Simulation summary

Formula & Case & Method & Remark & Mean Bader charge of added N bonded to 3 Mo [e] & Mean length of the N-Mo bonds formed by added N with Mo coordination number 3 [angstrom] \\
\hline
N-covered Mo(211) at a coverage of 8.3 N atoms/nm², starting from the clean surface & 0.97 nm² cell & r2SCAN+rVV10 & a rebuilt layer, which a real surface needn't reach; r2SCAN+rVV10's magnetism here may be an artefact & -1.25 & 1.977 \\